Computed values

1. NiSiP$_{2}$ (P3m1), Ga$_\text{Si}$, site fraction 1/9: DFT (LDA) electronic density of states near the Fermi level (within about 0.4 eV) 0.387 states/eV per atom
2. LaPtGe$_{3}$ (P2/m): DFT (PBEsol) (remark: doubtful) electronic density of states near the Fermi level (within about 0.2 eV) 0.332 states/eV per atom
3. Mg$_{3}$Y$_{3}$PtGa$_{2}$ (P31m): HISS electronic density of states near the Fermi level (within about 0.4 eV) 0.556 states/eV per atom
4. BaSb2B2O7 (R32): vdW-DF3-opt1 harmonic mean of the directional hole effective masses 1.144 m0